First-principles data

alpha-quartz SiO2 (P3221), interstitial Ag, charge 0, spin 1/2, about C2 symmetry, nucleus: O with 2 Si at 1.61 to 1.71 Å, 2.58 Å from the atom with the most spin, mean of 2 alike
functional: r2SCAN on HSE06 geometries
remark: this charge is never the stable one; in a test radical the isotropic part was over 25% off the all-electron value
isotropic hyperfine interaction with the oxygen-17 nucleus: -119 MHz
anisotropic ¹⁷O hyperfine coupling constant b (A∥ = a + 2b): -22.3 MHz

baddeleyite-type HfO$_{2}$, W$_\text{Hf}$, charge 0, spin 1, about C1 symmetry, nucleus: O with 1 W at 2.14 Å and 3 Hf at 2.16 to 2.24 Å, 2.14 Å from the atom with the most spin
functional: PBEsol on HSE06 geometries
isotropic hyperfine interaction with the oxygen-17 nucleus: 1.53 MHz
anisotropic ¹⁷O hyperfine coupling constant b (A∥ = a + 2b): 2.11 MHz
quadrupolar coupling constant χ of oxygen-17: -1.92 MHz
Voronoi spin population of the atom: 0.070 electrons